Crystal  Case  Theory  Remark  Log10 of the reaction probability per collision from the gas (300 °C, if the layer doesn't block it)
Co(CO)3(NO)* → Co(CO)2(NO)* + CO* on the (100) face of CoSi, Co/Si-terminated, with 3.4 CO nm⁻² preadsorbed  supercell area of 1.17 nm²  harmonic transition-state theory on r²SCAN+rVV10//rev-vdW-DF2  the same calculation in rev-vdW-DF2 missed its lab check on clean surfaces' barriers; no saddle, as the path falls straight to the products; the slab's lower magnetic state isn't used; may be too fast, as any rise to the separated fragments isn't counted; further bonds break past the saddle  0.0